Simulation summary

Formula, Space group, Method, Result
Cu3MnO6, Cmmm, r²SCAN+U, spontaneous magnetization 0.056 T; spin polarization at the Fermi level -5 %
Tl2GdP2S7, C2/m, r²SCAN+rVV10, spontaneous magnetization 0.27 T
Gd2In, P6_3/mmc, r2SCAN meta-GGA, spontaneous magnetization 2.06 T; spin polarization at the Fermi level 39 %
Nb4Ru5In, P4/mmm, r2SCAN meta-GGA, spontaneous magnetization 0.099 T; spin polarization at the Fermi level 45 %
Ni3Cu2Al, P-3m1, r2SCAN meta-GGA, spontaneous magnetization 0.097 T; spin polarization at the Fermi level -52 %
RbLiMn2I8, P-3, r²SCAN+U+rVV10, spontaneous magnetization 0.21 T; spin polarization at the Fermi level 100 %
RbYVCl6, P-31c, r²SCAN+U+rVV10, spontaneous magnetization 0.13 T
La2GdSb3, P-3m1, r²SCAN+rVV10, spontaneous magnetization 0.41 T; spin polarization at the Fermi level 23 %
Ba6Pd2P, Pnnm, r2SCAN meta-GGA, spontaneous magnetization 0.023 T; spin polarization at the Fermi level 7 %
EuTi(BO3)2, R-3, r2SCAN meta-GGA, spontaneous magnetization 0.74 T
FeRhPt3, Cmcm, r2SCAN meta-GGA, spontaneous magnetization 0.86 T; spin polarization at the Fermi level 15 %
Ba5SrCa2, Pmc2_1, r2SCAN meta-GGA, spontaneous magnetization 0.001 T; spin polarization at the Fermi level 6 %
PdAm(IO3)4, P1, r2SCAN meta-GGA, spontaneous magnetization 0.28 T
Th2Se3, Pnma, r²SCAN+rVV10, spontaneous magnetization 0.025 T; spin polarization at the Fermi level -28 %
Ba2YRhO6, Fm-3m, r2SCAN meta-GGA, spontaneous magnetization 0.16 T; spin polarization at the Fermi level -100 %
Ce2UTaN4, P2/m, r2SCAN meta-GGA, spontaneous magnetization 0.069 T; spin polarization at the Fermi level -11 %
ScMnFeSi2, I-4m2, r2SCAN meta-GGA, spontaneous magnetization 0.68 T; spin polarization at the Fermi level 12 %
Ba5In2Bi, I4/mcm, r2SCAN meta-GGA, spontaneous magnetization 0.071 T; spin polarization at the Fermi level 15 %
Ti4VMn, C2/m, r2SCAN meta-GGA, spontaneous magnetization 0.21 T; spin polarization at the Fermi level 5 %
Na5U2Cl12, P-1, r²SCAN+U, spontaneous magnetization 0.12 T; spin polarization at the Fermi level 100 %
UNiC2, P4/nmm, r2SCAN meta-GGA, spontaneous magnetization 0.47 T; spin polarization at the Fermi level 38 %
K5(CN2)3, Im-3m, r2SCAN meta-GGA, spontaneous magnetization 0.046 T; spin polarization at the Fermi level -100 %
Mn2IrPt5, Pbam, r2SCAN meta-GGA, spontaneous magnetization 0.84 T; spin polarization at the Fermi level 22 %
CsCr3F9, P6/mmm, r²SCAN+U, spontaneous magnetization 0.62 T; spin polarization at the Fermi level 100 %
Np2O2Cl4F, C2/m, r²SCAN+U, spontaneous magnetization 0.28 T
MnPd6In, P4/mmm, r2SCAN meta-GGA, spontaneous magnetization 0.44 T; spin polarization at the Fermi level -17 %
Rb2CrI2Cl2, Cmce, r²SCAN+U+rVV10, spontaneous magnetization 0.20 T
Ti3Nb2Co2, C2/m, r2SCAN meta-GGA, spontaneous magnetization 0.048 T; spin polarization at the Fermi level 7 %
Cs2ZnFe3F12, C2/m, r²SCAN+U, spontaneous magnetization 0.16 T
Ca5Y3Mn3Ti5O24, P1, r²SCAN+U, spontaneous magnetization 0.31 T
LaAmN2, R-3m, r2SCAN meta-GGA, spontaneous magnetization 1.03 T; spin polarization at the Fermi level 89 %
BaCo4B4, P4_2/n, r2SCAN meta-GGA, spontaneous magnetization 0.24 T; spin polarization at the Fermi level 80 %